Simulation summary

Re1 S4 Se4 W3 (P3m1), (0001) biaxial strain, ε = +2% by GFN1-xTB (tight binding) => electronic density of states near the Fermi level (within about 0.4 eV) 0.222 states/eV per atom
Hf3 N7 Zr4 (C2/m) by r2SCAN meta-GGA => electronic density of states near the Fermi level (within about 0.4 eV) 0.286 states/eV per atom
Co6 Fe7 Ni1 (P2/m), (001) biaxial strain, ε = +0.5% by DFT (PBE) => electronic density of states near the Fermi level (within about 0.4 eV) 0.807 states/eV per atom, electron spin polarization in an energy window around E_F -62.54 %, largest on-site spin moment 2.825 μB, energy difference ΔE with respect to the unstrained lattice 0.482 meV/atom, mean in-plane stress (negative in compression) 1.389 GPa
S4 Se4 Ta1 W3 (P3m1) by r2SCAN meta-GGA (remark: doubtful) => electronic density of states near the Fermi level (within about 0.4 eV) 0.181 states/eV per atom
PbGe5C2 (P3m1), at 0.5 GPa by GFN1-xTB (tight binding) => electronic density of states near the Fermi level (within about 0.4 eV) 0.176 states/eV per atom
Ni (Fm-3m), no spin by DFT-LDA (remark: doubtful) => electronic density of states near the Fermi level (within about 0.4 eV) 2.055 states/eV per atom
Mo2 Re1 S8 W1 (P-6m2), +3% uniaxial strain parallel to [11-20] by GFN1-xTB (tight binding) => electronic density of states near the Fermi level (within about 0.4 eV) 0.203 states/eV per atom, energy difference ΔE with respect to the unstrained lattice 5.589 meV/atom, tension-positive uniaxial stress 3.428 GPa
InHgS (P4/mmm) by DFT (PBE) (remark: doubtful) => electronic density of states near the Fermi level (within about 0.4 eV) 0.436 states/eV per atom
monoclinic CoSb2 (P21/c) by DFT (PBE) => electronic density of states near the Fermi level (within about 0.4 eV) 0.260 states/eV per atom
Au3 Ba2 O7 Sc1 (Pmmm), P = 8 GPa by DFT (PBEsol) => electronic density of states near the Fermi level (within about 0.4 eV) 0.134 states/eV per atom
Mo1 S8 V1 W2 (Pmm2) by PBE+D3(BJ) => electronic density of states near the Fermi level (within about 0.4 eV) 0.236 states/eV per atom
Nb3MoS2Se6 (P3m1) by rSCAN (remark: doubtful) => electronic density of states near the Fermi level (within about 0.4 eV) 0.527 states/eV per atom